Computed values

1. (-111)-oriented monoclinic HfO2 with a hydroxylated surface holding 2.3 terminal OH, 2.3 bridged OH and 2.3 H2O per square nanometre, Hf atom (in C6H19HfN3; bonded to 3 N, and to 3 O of the surface) of reacted Hf(NMe2)4 (split into C6H19HfN3 (with H from the slab, on Hf and O) and C2H7N (with H from the slab, with no bond to the surface)), coverage 0.76 per nm²: r²SCAN ΔSCF on r²SCAN+rVV10 geometries (remark: not checked against measurements; other products may be lower; less sure for a transition metal in a compound) Hf 4f7/2 core-level shift referenced to Hf bound to 4 N in gaseous TDMAH 0.61 eV, initial-state component of the Hf 4f7/2 CLS relative to Hf bonded to 4 N in gaseous TDMAH 1.51 eV, screening contribution to the Hf 4f7/2 binding-energy shift relative to gas-phase tetrakis(dimethylamido)hafnium (Hf bonded to 4 N) -0.90 eV